First-principles data

Task: estimate the transition-state theory on optB88-vdW//r2SCAN+rVV10 (no better than guessing on published processes) result for the initial uptake of dicarbonyl(methylcyclopentadienyl)(nitrosyl)molybdenum with no inhibitor on bare Mo(110) vs. AlN(0001) with every outermost Al atom capped, NH₂:NH₃ = 3:1 (P_prec = 10 Pa) (remark: r2SCAN+rVV10 missed its lab check on sticking probabilities; first steps on ideal surfaces, not a film's selectivity; this approach missed its lab check on selectivity; uptake on Mo(110) may be too high).
Answer: log10(R_Mo(110)/R_AlN) for uptake at 150 °C 16.1, log10(R_Mo(110)/R_AlN) for uptake at 250 °C 14.0 and log10(R_Mo(110)/R_AlN) for uptake at 350 °C 12.5